Calculated properties

Formula; Symmetry; System; Functional; Remark; Result
HfO₂/SiO₂ bilayer on (001)-oriented Si₀.₇₅Ge₀.₂₅ epitaxially strained to the Si lattice; -; "Si dangling bond (backed by two Ge and one O) with Al in place of the Si (charge 0; 0.7 Å into the Si0.75Ge0.25 from the Si0.75Ge0.25/SiO2 interface at the channel's lower face; nearest its centre are Al at 0.0 Å, O at 1.7 Å and Ge at 2.4 Å) in a stack"; PBEsol on HSE06 geometries; "atoms' shifts narrowly missed their lab check; one small model of the interface; the alloy is an ordered stand-in"; "O 1s ΔBE due to the defect (initial state, single atom, r = 4.3 Å from the defect centre) -0.01 eV; O 1s ΔBE due to the defect (initial state, single atom, r = 4.4 Å from the defect centre) 0.04 eV"
Zr substituting for one Nb atom at a depth of 3.3 Å in Si-terminated NbSi₂(101̄2); -; -; rev-vdW-DF2; -; "vertical position of Zr above the clean surface's outermost atoms -3.10 Å; off-centre displacement of the zirconium atom 0.18 Å; nearest-neighbor Zr–Si distance 2.67 Å; nearest-neighbor Zr–Nb distance 3.15 Å; Bader effective charge of Zr 1.23 e; maximum host-atom displacement 0.75 Å"
NH₂- and NH-covered beta-phase Si₃N₄(0001) (6.0 and 6.0 per nm², respectively); -; "N atom (in NH; bonded to H, and to N of the surface; accepting an H bond from N) of reacted atomic N (turned into NH (with H from the slab, on N)), 0.67 nm⁻² coverage"; HSE06 ΔSCF on r2SCAN+rVV10 geometries; "its lab check passed, but had no case like this; other products may be lower; less sure, as electrons probably drifted into a level that the hole pulls down; about the mean of a spin-split line"; "BE(N 1s) relative to E_vac of the surface prior to adsorption (single-line experimental calibration) 402.74 eV; N 1s chemical shift referenced to the substrate's own N 1s line 2.31 eV"
hydroxylated α-Al₂O₃(11̄02) (4.1 terminal OH/nm², 4.1 bridging OH/nm²); -; "surface Al atom (bonded to 5 O, and to F of the adsorbate; 1.6 Å below the adsorbate-free surface's top heavy atom) beside reacted HF (split into F (on Al) and H (on O)), 0.82 nm⁻² coverage"; r2SCAN ΔSCF on r2SCAN+rVV10 geometries; "its lab check passed, but had no case like this; its calibration, in a metal, may not carry over; other products may be lower"; BE(Al 2p3/2) relative to E_vac of the surface prior to adsorption (single-line experimental calibration) 79.35 eV
SiOₓ glass (x = 1.75, simulated as Si₄₀O₇₀); -; one N2 molecule, at one cell's bottleneck, in a ring of 8 Si and 8 O atoms, centred 2.34 Å from the nearest atom of the undisturbed glass, closest contact N to O 2.64 Å; rev-vdW-DF2 on r2SCAN+rVV10 geometries; "not checked against measurements; the glass is a bond-switching model"; "overall permeation barrier along the optimal minimum-energy path (MEP) through the glass, referenced to the isolated gas species 0.43 eV; energy barrier for diffusion along the easiest path through the glass (highest point minus lowest-energy site) 0.73 eV"
N-doped ZnSe (F-43m, 6.9×10²⁰ cm⁻³, 3.12% of Se sites substituted); -; periodically repeated neutral dopants, lattice constants fixed at the undoped r2SCAN values, no SOC; TASK on r2SCAN geometries; not checked against measurements; hole–dopant scattering potential (rms matrix element × cell volume) for states 0.55 Å⁻¹ apart and 0.19 eV from the band edge 32 eV Å³
aqueous conversion of [VF(OH)3(H2O)]⁻ (trigonal bipyramidal, triplet) to [VF(OH)3]⁻ (tetrahedral, triplet); -; liquid water as the balancing species; r2SCAN-D4/SMD//B3LYP-D4 with no outer waters; not checked against measurements; ΔG° at 25 °C 24.3 kJ/mol
rutile TiO2; P42/mnm; Pd on Ti's site, charge +1, spin 1/2, about C1 symmetry, nucleus: O with 2 Ti at 1.93 to 1.97 Å and 1 Pd at 1.96 Å, 3.89 Å from the atom with the most spin; DFT-HSE06; a lower, rearranged state exists; "¹⁷O Fermi contact term 2.62 MHz; anisotropic ¹⁷O hyperfine coupling constant b (A∥ = a + 2b) -4.48 MHz; electric quadrupole interaction constant eQV_zz/h of O-17 -7.15 MHz; nuclear quadrupole coupling asymmetry η 0.42; integrated spin magnetization in the atom's Voronoi volume 0.002 electrons; atomic p spin population ρ_p (PAW sphere) 0.001 electrons"
interstitial H in amorphous Sn-Zn oxide (Sn:Zn = 2:1); -; Fermi level at the conduction band minimum, against ½H2; DFT-r2SCAN; "a learned potential made the glass; not checked against measurements"; "σ(E_f) over sites, q = +1 0.18 eV; formation energy standard deviation across sites (charge -1, -1 state restricted to the hydride) 0.29 eV"
4H-SiC; -; aluminum atom occupying a carbon lattice site (Al_C), 4H, Al on the C(h) site, relaxed off-center into an interstitial–vacancy-like configuration, q = +4, 1 unpaired electron; DFT-HSE06; rough, as its electronic state depends on the k-points; "interatomic distance from Al to each of its 3 nearest C among the neighbours of Al and of its original site 1.99 Å; k_stretch(Al–C) for the 3 nearest C neighbouring Al or its starting site 8.1 eV/Å²; interatomic distance from Al to each of its 3 nearest Si among the neighbours of Al and of its original site 2.31 Å; k_stretch(Al–Si) for the 3 nearest Si neighbouring Al or its starting site 9.5 eV/Å²; d(Al–Si) for the 4th closest Si atom among the neighbours of Al and of its initial site 3.71 Å; longitudinal spring constant between aluminum and its 4th nearest silicon atom among the neighbors of its relaxed and initial positions 0.6 eV/Å²"
In₂O₃ in the amorphous state; -; "O atom (bonded to 4 In; 4.00 Å from the defect) at interstitial H (charge -1; as a hydroxyl; nearest metals In at 2.5 Å, In at 2.7 Å, In at 2.9 Å, In at 2.9 Å and In at 3.1 Å)"; LAK on r2SCAN geometries; "such values missed their lab check; a learned potential made the glass; the structure isn't a minimum in HSE06; it may ionize in a larger cell; metals trap two of the electrons, and in HSE06 such forms are almost never as stable as charge +1"; ¹⁷O C_Q 2.07 MHz
clean GaAs(110); -; "reaction CCl4(g) → CCl3* + Cl* (dissociative adsorption; CCl3 goes to the As atom and Cl to the Ga atom) at two top atoms that face each other across a trough (bare Ga and bare As), 1.35 nm² cell"; r2SCAN+rVV10; not checked against measurements; "pre-reaction adsorption energy, negative when bound -0.45 eV; E_rxn (product vs. separated reactants) -1.52 eV"
Al₃Nb; I4/mmm; palladium diffusing by the vacancy mechanism, occupying the Al lattice site, associated with a missing Al atom; DFT-r2SCAN; "not checked against measurements; activation energies built on it missed their lab check"; "migration barrier within the (001) plane 1.96 eV; upper bound on the migration barrier for three-dimensional diffusion 2.02 eV; E_saddle,max (solute hops) − E_min (solute–vacancy pair) 1.96 eV"
gaseous CoEt(CO)4; -; name: tetracarbonyl(ethyl)cobalt; binary-encounter-Bethe (BEB) theory on Hartree-Fock orbitals with an ωB97M-V threshold; "not checked against measurements; its ionization threshold is unsure"; "total electron-impact ionization cross section at 70 eV 17.3 Å²; total electron-impact ionization cross section at 100 eV 17.9 Å²; total electron-impact ionization cross section at 200 eV 15.8 Å²; total electron-impact ionization cross section at 500 eV 10.1 Å²; total electron-impact ionization cross section at 1000 eV 6.39 Å²"
CHCCHCHCCH(a) → CHCCHCHCC(a) + H(a) on the Rh(100) facet; -; -; harmonic transition-state theory on r2SCAN+rVV10//rev-vdW-DF2; the same calculation in rev-vdW-DF2 missed its lab check on barriers; "log10(k_f/s⁻¹) at 200 °C 6.8; log10(k_f/s⁻¹) at 300 °C 7.9; log10(k_f/s⁻¹) at 400 °C 8.8; base-10 logarithm of the per-site reverse rate constant in s⁻¹ at 300 °C and unit coverages 6.3; base-10 logarithm of the reactive sticking coefficient at 300 °C 0.0"
an N vacancy with added O near the interface of Si2N2O on Si(001); -; 0.2 Å into the Si from interface 1; DFT-HSE06; "one site in one model; the defect moves or rebonds away from this site; not checked against measurements"; "detachment energy of oxygen as a free atom, with the charge state staying at +1 7.80 eV; O binding energy with respect to the isolated atom, Fermi energy at the valence-band edge of Si (positive if binding is favourable) 7.80 eV; energy gained on binding a free oxygen atom when the Fermi level lies at silicon mid-gap 7.80 eV"
rhombohedral AlLaO₃; R3̄c; aluminum-site vacancy (V_Al), total spin moment of 0 μB in the -1 charge state and 1 μB in the -2 charge state; DFT-HSE06; one charge is never the lowest (negative U); "double acceptor level (2−/−) above E_v 1.26 eV; double acceptor level (2−/−) below E_c 4.20 eV"
a-InZnO (In:Zn = 1:5); -; "O atom (bonded to 4 Zn; 2.50 Å from the defect) at interstitial H (charge -1; as H on metal; nearest metals Zn at 1.7 Å, In at 1.9 Å, Zn at 2.7 Å, Zn at 2.8 Å and Zn at 3.0 Å)"; HSE06 on r2SCAN geometries; "such values missed their lab check; a learned potential made the glass; usually not the lowest form at this charge; includes a lasting rearrangement of the glass"; ¹⁷O C_Q -1.76 MHz
diamond cubic Si; -; oxygen–fluorine defect pair (Oᵢ–Fᵢ), net magnetization 1 μB (q = 0), 0 μB (q = -1), metastable geometry for q = 0; DFT-HSE06; "one charge is never the lowest (negative U); such values missed their lab check"; "ħω_eff, charge state q = 0, along the 0/-1 configuration coordinate 26 meV; ΔE_rel at q = -1, initial geometry q = 0 0.47 eV; S_HR in charge state -1, from the geometry of charge state 0 13; ħω_eff, charge state q = -1, along the 0/-1 configuration coordinate 37 meV; full width at half maximum of the emission band at 0 K for electron capture at charge 0 0.26 eV"
gaseous SnMeF; -; name: fluoro(methyl)tin; binary-encounter-Bethe (BEB) theory on G0W0 levels//ωB97X-D3(BJ); not checked against measurements; "total electron-impact ionization cross section at 10 eV 0.197 Å²; total electron-impact ionization cross section at 12 eV 0.603 Å²; total electron-impact ionization cross section at 15 eV 1.47 Å²; total electron-impact ionization cross section at 20 eV 3.43 Å²; total electron-impact ionization cross section at 30 eV 6.04 Å²; total electron-impact ionization cross section at 50 eV 8.03 Å²"
a-GaZnO (Ga:Zn = 1:5); -; "O atom (bonded to 2 Ga and 1 Zn; 2.55 Å from the defect) at an O vacancy with one H 2.5 Å away (charge -1; as H on metal; the missing O was bonded to 1 Ga and 3 Zn; the metals nearest to the vacant site are Ga at 1.6 Å, Zn at 1.6 Å, Zn at 1.7 Å, Zn at 2.5 Å and Ga at 3.2 Å)"; DFT-r2SCAN; "not checked against measurements; a learned potential made the glass; metals trap two of the electrons, and in HSE06 such forms are almost never as stable as charge +1; without the cell's charged background, about 0.2 eV higher per unit of positive charge; with the core hole its sign may differ"; "O 1s binding energy shift in the initial-state approximation, relative to the O mean in the pristine film -0.48 eV; initial-state oxygen 1s core-electron binding energy minus that of the same atom without the defect -0.61 eV"
amorphous In-Ga-Zn oxide (In:Ga:Zn = 1:3:6); -; "O atom (bonded to 2 Ga and 1 Zn; 3.86 Å from the defect) at an O vacancy (charge +2; the missing O was bonded to 4 Zn; nearest metals Zn at 2.4 Å, Zn at 2.8 Å, Zn at 3.0 Å, Zn at 3.1 Å and Ga at 3.6 Å)"; DFT-r2SCAN; "not checked against measurements; a learned potential made the glass; includes a lasting rearrangement of the glass; without the cell's charged background, about 0.2 eV higher per unit of positive charge; with the core hole its sign may differ"; "O 1s binding energy shift in the initial-state approximation, relative to the O mean in the pristine film 0.06 eV; initial-state oxygen 1s core-electron binding energy minus that of the same atom without the defect 0.15 eV"
bond scission in MoN(PF₃)₃* to give MoN(PF₃)₂* and PF₃* on a β-Mo₂N(001) slab terminated by Mo and N atoms; -; -; harmonic transition-state theory on RPBE//rev-vdW-DF2; the program warned about an electronic state; "log10(k_f/s⁻¹) at 200 °C 7.9; log10(k_f/s⁻¹) at 300 °C 9.0; log10(k_f/s⁻¹) at 400 °C 9.7"
clean Si-Co-Si trilayer-terminated CoSi₂(111); -; Cl atom (bonded to W) of intact adsorbed WOCl4, 0.91 nm⁻² coverage; r2SCAN+rVV10; "partly dissociated, with a bond stretched by over 18%; at best metastable, as a reacted form is lower"; "Cl-W bond distance 2.30 Å; height h above the top non-H atom of the adsorbate-free slab 4.1 Å"